Crystal & Space group & Theory & Mean distance from the Bi site to its 6 nearest neighbours [Å] \\
\hline
lanthanum bismuth aluminum oxide La2BiAlO6 & C2/m & r2SCAN meta-GGA & 2.343 \\
lithium tantalum bismuth nitride Li2TaBiN4 & C2/m & DFT-LDA & 2.255 \\
AuBiP2O7 & C2 & GGA-PBEsol & 2.366 \\
strontium scandium bismuth oxide Sr2ScBiO6 & C2/c & GGA-PBEsol & 2.095 \\
Bi1 N4 O4 Ta3 & Cm & r2SCAN meta-GGA & 2.144 \\
Bi2Te3 & C2/c & GGA-PBEsol & 3.202 \\